rhombohedral Sc3S2 (R-3m, #166) / DFT-r2SCAN / bulk modulus: 89 GPa
tetragonal BaPb2IF5 (P4/nmm, #129) / DFT-r2SCAN / bulk modulus: 39 GPa
rhombohedral Sc4MgPtCu2 (R-3m, #166) / DFT-r2SCAN / bulk modulus: 88 GPa
Cu2GaSnTe4 (I-42m) / r²SCAN+rVV10 / bulk modulus: 50 GPa